Computed values

compound, space group, system, functional, remark, result
trigonal CdGeN2 (11-20) surface, P3m1, thickness t = 6.6 Å, PBEsol, -, VBM depth below vacuum 5.2 eV
3C-SiC, F-43m, "(110) surface, 9.3 Å film, hydrogen-capped", PBE, -, surface energy referenced to the bulk and molecular H2 -0.092 J/m2
rhombohedral WMoZrHf3N6, R3, "point defect V_Mo (q = 0), 48-atom supercell", PBEsol, -, electronic DOS in a window of about ±0.4 eV centered on the Fermi energy 0.349 states/eV per atom
cubic HfPbSr2O6, Fm-3m, -, PBEsol, -, atomic volume 14 Å3/atom
CuPt-ordered GaInP2, R3m, -, r2SCAN, doubtful: it includes the strain energy of another functional's geometry, E_f -0.4 eV atom⁻¹
tetragonal NbTa3C4, I4/mmm, "point defect V_Ta (q = 0) (site 2 of 2), 32-atom supercell", LAK, -, electronic DOS in a window of about ±0.4 eV centered on the Fermi energy 0.289 states/eV per atom
orthorhombic Ta10Ge3Si3, Fmm2, "point defect V_Ge (q = 0) (next to 1 Si and 8 Ta), 32-site supercell, all Δμ = 0 relative to the elemental phases", PBE, -, defect formation energy 1.9 eV
Sr5CdO6, Pmmm, "neutral Li interstitial, 24-atom cell, from the pure elements", PET-OMat-S (machine-learned potential), -, defect formation energy 0.8 eV
Bi2Se3, -, "point defect Sb_Se (3-fold site) in a sheet, 16.7% Sb-doped", PBE+D4, doubtful, WF 5.1 eV
Si7C, P-43m, "neutral H interstitial, 32-atom cell", GFN1-xTB (tight binding), -, electronic DOS in a window of about ±0.4 eV centered on the Fermi energy 0.211 states/eV per atom
orthorhombic AlSc4InYN7, Imm2, -, revPBE, -, harmonic average of the effective mass of holes over crystal directions 0.426 m₀
tetragonal ZnCa4O5 (110) surface, I4/m, thickness t = 15.9 Å, rigid-ion Morse (force field), -, surface energy σ 1.3 J/m2